Simulation summary

Formula	Space group	Case	Method	Remark	Result
a-TiO₂ with an OH site density of 4.1 sites/nm²	-	reaction O-H* + HfCl4 → O-HfCl3* + HCl at a full inhibitor layer of ethanol (bound by EtOH + OH* → C2H5O* + H2O; 4.1 per nm²), less one molecule per cell,, supercell area of 1.46 nm²	r2SCAN+rVV10	not checked against measurements; one patch of a glass that a learned potential made	overall reaction energy, separated reactants to separated products -0.58 eV
HBr/(2×2)-O/Ru(0001) with a quarter monolayer of hcp-site O	-	coverage 0.99 per nm², reacted: split into Br (on Ru) and H (on Ru), 1 Br-H bond opened	r2SCAN+rVV10	not checked against measurements; other products may be lower	ΔE_ads, reactive, from the gas phase (exothermic < 0) -2.06 eV
an isolated pair of neutral Zn and Sb atoms	-	lowest electronic state found, spin-unrestricted	scalar-relativistic r2SCAN	spin-contaminated, so the true ground state's may differ	net number of unpaired spins at a separation of 0.35 Å 1
a free-standing (110) film of 3 cation layers cut from polar orthorhombic (Pca21) HfO2	-	polar axis c, bare	r2SCAN+rVV10	not checked against measurements; it may have no barrier to the lower form; only metastable	surface energy (mean of both faces) 2.27 J/m²; energy with respect to the bulk monoclinic (P21/c) phase 1768.3 meV per cation; relative energy (vs. this slab's lowest-energy structure found) 226 meV per cation; absolute vacuum-level difference between the two surfaces 0.02 eV
unimolecular gas-phase decomposition of CF₃SO₃H to CF₃SO₂ + OH	-	parent molecule: trifluoromethanesulfonic acid	PBE0-D3(BJ)//ωB97X-D3(BJ)	not checked against measurements	bond dissociation energy at 0 K 3.61 eV
Ba₂PdP₃ (barium palladium phosphide)	No. 14	r2SCAN-optimized geometry with lattice parameters a < b < c	PBEsol + Boltzmann transport with a constant mean free path	not checked against measurements; without dispersion, so weakly bound layers or chains may lie too far apart	orbital contribution to the transverse MR ratio (3-axis avg., B·λ = 100 T·nm) 4.3 %; orbital contribution to the transverse MR ratio (3-axis avg., B·λ = 1000 T·nm) 89 %; orbital Δρ/ρ (B ∥ I, three-axis average, Bℓ = 100 T nm) 2.7 %; orbital Δρ/ρ (B ∥ I, three-axis average, Bℓ = 1000 T nm) 42 %
Si-Si bond-breaking attack of HF₂⁻(aq) on the Si(SiH₃)₂(OH)-SiH₃ cluster model of silicon	-	associative pathway, 6 additional explicit waters, etchant concentration 1 mol/L	ωB97M-V/SMD//B3LYP-D4	this method missed its lab check	G(reactant complex) − G(separated reactants) at 25 °C 22.0 kJ/mol; Gibbs energy of activation Δ‡G for TS1 measured from the isolated reactants (formation of the Si-F bond, 25 °C) 62.8 kJ/mol; relative Gibbs energy of the intermediate adduct (25 °C, separated reactants taken as zero) 50.7 kJ/mol; TS2 free energy referenced to the infinitely separated reactants (Si–Si bond rupture and H transfer, 25 °C) 84.8 kJ/mol; ΔG(separated reactants → product complex) at 25 °C -91.5 kJ/mol
gas-phase reaction Ir(MeCp)(cod) → Ir(cod) + MeCp	-	cod: 1,5-cyclooctadiene	PBE0-D3(BJ)	not checked against measurements	enthalpy change for the reaction at 298 K 461.8 kJ/mol; Δ_rS(298 K, 1 bar) 217 J/(mol K)
the reaction CH3N* → CH3* + N* on Si-terminated tetragonal WSi2(112)	-	-	r2SCAN+rVV10//rev-vdW-DF2	not checked against measurements	reaction energy with each species adsorbed separately -0.93 eV
Cs-K compound CsK₂	No. 194	r2SCAN-relaxed structure	PBEsol + Boltzmann transport with a constant mean free path	the same calculation in r2SCAN missed its lab check	n_H(295 K) from the magnitude of the mean Hall coefficient 1.36 ×10²² cm⁻³; Hall mobility at 295 K divided by the mean free path in nm 1.22 cm2/V·s
amorphous indium-zinc oxide (1:3 In:Zn)	-	Zn atom (bonded to 3 O and 1 H; to 4 O without the defect; 1.80 Å from the defect) at interstitial H (charge -1; as H on metal; nearest metals Zn at 1.6 Å, Zn at 1.8 Å, Zn at 1.8 Å, Zn at 2.5 Å and Zn at 3.3 Å)	LAK on r2SCAN geometries	such values missed their lab check; a learned potential made the glass; usually not the lowest form at this charge	⁶⁷Zn NQCC (C_Q) 32.4 MHz
elementary step MoO(CH₃)Cl₃* + H* → MoOCl₃* + CH₄* on Mo(111)	-	-	optB88-vdW//rev-vdW-DF2	the same calculation in rev-vdW-DF2 missed its lab check; only an estimate, as no saddle converged; a reactant or product has no intact minimum; further bonds break past the saddle	activation barrier from reactants adsorbed at infinite separation 0.45 eV
amorphous SiO2 with 4.1 F per nm²	-	etch step (*O)SiF3 + HCl(g) → *OH + SiClF3(g) (HCl breaking the last Si-O back bond; once the site has reacted with 1 HF), at the Si that starts bonded to F at 1.56, F at 1.57, F at 1.57 and O at 1.61 Å, whose 1.61 Å bond breaks, 1.45 nm² cell	HSE06-D3(BJ)//r2SCAN+rVV10	not checked against measurements; one patch of a glass that a learned potential made; one site of one small amorphous model; the surface is metastable, as it has a lower form	E_ads of the reactant (negative if bound) -0.18 eV; overall reaction energy (isolated reactants to isolated products) 0.25 eV; reaction energy from separated reactants to adsorbed products -0.11 eV; E_des of the gaseous product 0.35 eV
non-crystalline InGaZnO₄ formed by cooling at 3 kelvin per picosecond	-	O atom (bonded to 2 In and 1 Zn at 1.94 to 2.10 Å) (the lower in coupling of 2 such), pristine, quenched model 3	LAK on r2SCAN geometries	such values missed their lab check; a learned potential made the glass	NQCC C_Q for ¹⁷O 4.25 MHz
amorphous indium-gallium oxide (1:5 In:Ga)	-	O atom (bonded to 1 In and 2 Ga; 2.61 Å from the defect) at an O vacancy (charge 0; the missing O was bonded to 3 Ga; nearest metals Ga at 1.5 Å, Ga at 1.8 Å, Ga at 2.1 Å, Ga at 3.2 Å and Ga at 3.5 Å)	r2SCAN	not checked against measurements; a learned potential made the glass; with the core hole its sign may differ	initial-state O 1s core-level shift (CLS) from the mean O binding energy in the defect-free film -0.15 eV; initial-state ΔBE(O 1s) vs. the same atom without the defect 0.10 eV
gas-phase dissociative electron attachment e⁻ + SnCl3(SMe) → SnCl3⁻ + SMe	-	-	B2GP-PLYP-D3(BJ)//ωB97X-D3(BJ)	not checked against measurements	thermodynamic energy threshold E_thr at 0 K -1.38 eV
CH₂N surface species on C54-TiSi₂(131) with Si and Ti in the outermost layer (axis lengths a < b < c)	-	-	r2SCAN+rVV10//rev-vdW-DF2	the same calculation in rev-vdW-DF2 missed its lab check	ΔE_form with CH₄, NH₃ and H₂ gases as the energy reference 0.30 eV
isolated neutral Cu–La atom pair	-	lowest-energy electronic solution found, head-on encounter, energy as E_CM	scalar-relativistic ωB97M-V	not checked against measurements	internuclear separation at closest approach for E = 1000 eV 0.642 Å; internuclear separation at closest approach for E = 3000 eV 0.4591 Å
gas-phase EI fragmentation pathway FeH₂(CO) + e⁻ → FeH(CO) + H⁺ + 2e⁻	-	-	ωB97M-V//ωB97X-D3(BJ)	not checked against measurements; a ground state's spin is unsure	thermodynamic energy threshold E_thr at 0 K 15.42 eV
gaseous AlH2(OH)⁺	-	doublet, cation of: dihydrido(hydroxo)aluminium	ωB97X-D3(BJ)	-	center-to-ligand d_min(Al–H) 1.550 Å; longest center-to-ligand Al–H distance 2.059 Å; Al–O distance 1.604 Å; H–Al–H angle 98 °; smallest H–Al–O valence angle 98 °; largest H–Al–O bond angle 163 °
gas-phase dissociative ionization e⁻ + Me2CO → CH3CO + CH3⁺ + 2 e⁻	-	parent molecule: acetone	r2SCAN-D4//ωB97X-D3(BJ)	-	thermodynamic energy threshold E_thr at 0 K 13.45 eV
gaseous GaCl(OH2)	-	name: aquachlorogallium	ωB97X-D3(BJ)	-	net atomic charge of gallium in the Hirshfeld scheme 0.23 e; net atomic charge of chlorine in the Hirshfeld scheme -0.34 e; Hirshfeld charge on the aqua ligand 0.10 e
A-type La₂O₃	-	Pᵢ diffusion, path: the lowest for long-range travel within one plane, charge -1	r2SCAN	not checked against measurements	migration energy barrier 1.13 eV; migration volume (positive if pressure raises the barrier) 0.5 Å^3; slope of migration energy vs. tensile biaxial strain in the (001) plane 134 meV/%; min. dE_m/dε over orientations (uniaxial stress ∥ [100], tensile ε > 0) -28 meV/%; (∂E_m/∂ε)_max over orientations, uniaxial stress along [100], tension positive 132 meV/%
W	No. 229	-	r2SCAN	not checked against measurements	area-normalized bulk ballistic conductance G_bal/A along [11̄1̄] at 300 K 0.834 ×10¹⁵ S/m²
CH₂CCHC* → CH₂CCC* + H* on Ni/Si-terminated NiSi(111)	-	-	RPBE//rev-vdW-DF2	not checked against measurements	reaction energy with each species adsorbed separately -0.08 eV
1L-Ga₂Se₃ (α-In₂Se₃ type)	-	under -4% biaxial strain, homogeneous polarization switching with fixed lattice constants	HSE06 on r2SCAN+rVV10 geometries	not checked against measurements; not at this method's own saddle	switching barrier 111.62 meV per 5-atom cell
the reaction Rh(acac)3(g) + 9 HCOOH(g) → Rh(s) + 24 CO(g) + 39/2 H2(g)	-	acac: acetylacetonate	ωB97M-V with measured sublimation enthalpies	this method missed its lab check	reaction enthalpy at 298 K 20.05 eV
wurtzite AlN with Mg on 4.17% of the cation sites and V on 2.08% of the cation sites	-	stress-free, one quasi-random Al45Mg2VN48 cell	LDA	the same calculation in r2SCAN+rVV10 missed its lab check	ε_∞ perpendicular to c 4.67; out-of-plane optical dielectric constant (parallel to c) 4.97
gaseous Mo(CO)3(CNMe)⁺	-	doublet, cation of: tricarbonyl(methyl isocyanide)molybdenum	ωB97M-V//ωB97X-D3(BJ)	-	electronic energy difference E(quartet) − E(doublet) 0.26 eV
amorphous 2:1:3 indium-gallium-zinc oxide	-	O atom (of those within 4 Å) whose 1s level changes most at an O vacancy holding one H (charge -1; with two electrons trapped on metals)	LAK ΔSCF on r2SCAN geometries	not checked against measurements; a learned potential made the glass; some sites may ionize in a larger cell; some sites include a lasting rearrangement of the glass; most sites are probably less stable than at charge +1	1σ width of the O 1s core-level shift (CLS) distribution for 6 sites 0.50 eV
ZrSi₂ (zirconium silicide)	No. 63	(110) facet, outer planes as cut: Zr/Si/Si/Si at depths of 0.0/0.5/1.2/1.6 Å, axes: 3.7 × 14.8 × 3.7 Å	rev-vdW-DF2	not checked against measurements	surface energy 2.01 J/m²
2H-MoS₂	No. 194	manganese dopant on a molybdenum site (MnMo)	HSE06	a charge may not be stable; this method missed its lab check	lower end of the stable charge-state range -2 e